compound & space group & method & E$_{f}$ [eV/atom] & experiment \\
\hline
θ-Al$_{2}$Cu & I4/mcm & r²SCAN & -0.16 & formation enthalpy -9.75 kcal/mol (298 K) \\